Compound; System; Functional; Remark; Result
bare W(110); "methoxo(methyl)bis(methylcyclopentadienyl)hafnium adsorbed on a full inhibitor layer of 3-hexyne (bound by hexyne → C6H9* + ½ H2; 3.4 per nm²), less one molecule per cell,, 1.48 nm² cell"; r2SCAN+rVV10; -; "shortest distance from the molecule's H to an inhibitor's H 2.17 Å; height of the precursor's Hf above the undisturbed layer's top heavy atom 2.8 Å; net Bader charge of the adsorbed molecule -0.03 e"
a-HfO₂ with an OH site density of 6.7 sites/nm²; "tetrakis(dimethylamido)hafnium adsorbed on a full inhibitor layer of aniline (bound by aniline + OH* → C6H6N* + H2O; 4.2 per nm²), less one molecule per cell,, in-plane cell area 1.19 nm²"; r2SCAN+rVV10; one patch of a glass that a learned potential made; "shortest distance from the molecule's H to an inhibitor's H 2.12 Å; height of the precursor's Hf above the undisturbed layer's top heavy atom 0.7 Å; net Bader charge of the adsorbed molecule 0.00 e"
clean Ru(0001); "(1-ethyl-1,4-cyclohexadiene)(ethylbenzene)ruthenium adsorbed on a full inhibitor layer of butylphosphonic acid (bound by BuPO3H2 → PC4H10O3* + ½ H2; 5.7 per nm²), in-plane cell area 1.57 nm²"; r2SCAN+rVV10; "crowded by its periodic images; the reference layer relaxed to a lower form"; "shortest distance from the molecule's H to an inhibitor's H 2.05 Å; height of the precursor's Ru above the undisturbed layer's top heavy atom 2.6 Å; net Bader charge of the adsorbed molecule 0.01 e"
clean TiN(100); "tricarbonyl(1,3-cyclohexadiene)ruthenium adsorbed on a full inhibitor layer of butylphosphonic acid (bound by BuPO3H2 → PC4H10O3* + ½ H2; 5.6 per nm²), less one molecule per cell,, in-plane cell area 1.78 nm²"; r2SCAN+rVV10; -; "shortest distance from the molecule's H to an inhibitor's H 2.18 Å; height of the precursor's Ru above the undisturbed layer's top heavy atom 1.6 Å; net Bader charge of the adsorbed molecule -0.01 e"
a-SiO₂ with an OH site density of 4.1 sites/nm²; "tetrakis(dimethylamido)hafnium adsorbed on a full inhibitor layer of bis(dimethylamino)dimethylsilane (bound by SiMe2(NMe2)2 + H* → SiC4H12N* + C2H7N; 2.1 per nm²), in-plane cell area 1.45 nm²"; r2SCAN+rVV10; "one patch of a glass that a learned potential made; the slab has a lower form"; "shortest distance from the molecule's H to an inhibitor's H 2.24 Å; height of the precursor's Hf above the undisturbed layer's top heavy atom 2.2 Å; net Bader charge of the adsorbed molecule 0.00 e"
clean Mo(110); "bis(tert-butylimido)bis(dimethylamido)molybdenum adsorbed on a full inhibitor layer of butanal (bound by butanal → C4H7O* + ½ H2; 5.9 per nm²), in-plane cell area 1.54 nm²"; r2SCAN+rVV10; -; "shortest distance from the molecule's H to an inhibitor's H 2.28 Å; height of the precursor's Mo above the undisturbed layer's top heavy atom 3.2 Å; net Bader charge of the adsorbed molecule 0.01 e"